Calculated properties

isolated Ru atom adsorbed on Ta(110) covered by two pseudomorphic W overlayers | r²SCAN+rVV10 (remark: this method missed its lab check on metal adatoms; the added element's arrangement is assumed) | energy of adsorption from the free atom (negative for stable adsorption): -6.455 eV
aqueous complexation reaction [Zn(H2O)6]2+ + CH4N2O = [Zn(CH4N2O)(H2O)5]2+ + H2O, ligand, in any protonation state: urea | r²SCAN-D4/SMD//B3LYP-D4 with 12 explicit outer waters (remark: the same calculation in ωB97M-V/SMD missed its lab check; the method's mean absolute error on like measurements is 1.9 log units) | log10 of the association constant at 25 °C: 0.6
CH3C(C)CH(ads) → CH3CC(ads) + CH(ads) on Mo5Si3(110) with Si termination | rev-vdW-DF2 | C–C distance at the transition state (breaking bond): 1.90 Å | rigid-slab imaginary frequency at the first-order saddle point, given as a positive number: 417 cm^-1 | net Bader charge of the adsorbate at the transition state: -2.56 e | ΔZPE‡ (forward): -0.08 eV
AlMe2Cl adsorbed on Ru(0001), with a quarter layer of O in hcp hollows (2×2), coverage 0.99 per nm², intact | r²SCAN+rVV10 | closest bonding distance of adsorbate Cl to surface Ru: 2.45 Å | closest bonding distance of adsorbate Al to surface O: 1.84 Å | largest Al-Cl bond length change upon adsorption: 0.227 Å | largest Al-C bond length change upon adsorption: 0.011 Å
Mo monomer on W(110) with a quarter of the first-layer atoms replaced by Ru | r²SCAN+rVV10 (remark: this method missed its lab check on metal adatoms; the added element's arrangement is assumed) | energy of adsorption from the free atom (negative for stable adsorption): -5.109 eV
CH3NH(ads) → CH3(ads) + NH(ads) on Al3Ta(110) with Al termination | r²SCAN+rVV10//rev-vdW-DF2 (remark: not checked against measurements) | reaction energy with each species adsorbed separately: -0.27 eV
aluminum [Fm-3m, #225], uniaxial tension along [111] superimposed on a constant hydrostatic pressure of 4 GPa, other stress components relaxed, stress and strain relative to the hydrostatic state | r2SCAN (remark: past the first instability in r2SCAN) | dilatation at 32.5% applied strain in tension: 22.6 %
diniobium carbide [Pnma, #62], structure optimized with r2SCAN, axes chosen so that a > c > b | r2SCAN | specific Sharvin conductance, (111) plane: 0.192 ×10¹⁵ S/m²
HfO2/SiO2 on a (001)-oriented silicon substrate, O atom (bonded to 4 Hf at 2.11 to 2.33 Å; 1.9 Å into the amorphous HfO2 from the SiO2/HfO2 interface nearest the channel's upper face) in a stack | PBEsol ΔSCF on HSE06 geometries (remark: atoms' shifts narrowly missed their lab check; one small model of the interface; a final state kept from drawing electrons into an empty level; includes this model's interface dipole) | O 1s CLS (ref. mean BE inside a-SiO2 on the upper channel surface): -1.16 eV | initial-state (IS) core-level shift ΔEIS of O 1s, with the mean binding energy inside the amorphous SiO2 on the channel's top face taken as zero: 0.06 eV | O 1s CLS, final-state part (ref. mean line inside a-SiO2 on top channel face): -1.22 eV
polar orthorhombic (Pca2_1) HfO2, Al on 6.25% of cation sites, Ce on 3.12% of cation sites, compensating O vacancies on 1.56% of O sites, zero stress, one Hf29Al2CeO63 special quasirandom structure (SQS) | PBEsol (remark: not checked against measurements) | arithmetic mean of the Voigt and Reuss bulk moduli: 204 GPa | GH: 95 GPa
HF-treated amorphous HfO2 with 5.0 HF/nm² adsorbed on a surface that started with 6.7 OH/nm², in-plane supercell area: 1.20 nm2 | r²SCAN+rVV10 (remark: a rebuilt layer, which a real surface needn't reach; one patch of a glass that a learned potential made) | mean net atomic charge (Bader) of added H with 1 O neighbors: 0.64 e | mean H-O bond length for added H bonded to 1 O: 0.978 Å
Mg and Si co-doped wurtzite AlN (8.33% and 8.33% of cation sites, respectively), film orientation (0001), 0% biaxial strain, single quasi-random Al40Mg4Si4N48 supercell, mono-domain | r²SCAN+rVV10 (remark: not checked against measurements) | elastic constant C11: 391 GPa | elastic constant C12: 136 GPa | elastic constant C13: 106 GPa | elastic constant C33: 363 GPa | elastic constant C44: 117 GPa